{"formula": "Sr2LaNbO6", "sg": "R-3, #148", "xc": "MACE-MPA-0+D3(BJ) (machine-learned potential)", "second-order elastic constant C44 [GPa]": 35.47, "Voigt-Reuss-Hill Poisson ratio ν_VRH": 0.328, "polycrystalline longitudinal elastic wave velocity v_l [km/s]": 5.797, "S-wave velocity of the polycrystalline material [km/s]": 2.930, "elastic Debye temperature θ_D [K]": 393.5}
{"formula": "BaTa2F6", "sg": "P-31m, #162", "xc": "SevenNet-l3i5 (machine-learned potential)", "lowest q = 0 optical phonon frequency ν_opt (minus sign if imaginary) [cm⁻¹]": 72.72}
{"formula": "wurtzite cadmium(II) oxide", "case": "(10-10)-plane biaxial strain: +4.5%", "xc": "vdW-DF3-opt2", "strain energy per atom [meV per atom]": 15.79, "direction-averaged in-plane stress σ_ip (positive for tension) [GPa]": 3.677}
{"formula": "Ga4Al2As5Sb", "sg": "P3m1", "xc": "PBE0", "calculated minimum direct energy gap [eV]": 1.433}
{"formula": "RbH2SeI", "sg": "Pmma, #51", "xc": "r2SCAN+D3(BJ)-ATM", "hole conductivity effective mass (directional harmonic mean) [m_e]": 1.006}
{"formula": "SrCu2O2", "sg": "I4_1/amd, #141", "xc": "PBEsol", "cell volume per atom [Å^3/atom]": 14.4}
{"formula": "Ca4Pd", "sg": "Pm-3m", "xc": "r2SCAN", "formation energy from the elements [eV/atom]": -0.30}
{"formula": "Sr2Ca2Mg2Sb2AsP", "sg": "Cm, #8", "xc": "HSE06", "average distance d_avg from P to the 6 nearest atoms [angstrom]": 2.921, "average distance d_avg from Sb to the 6 nearest atoms [angstrom]": 3.100}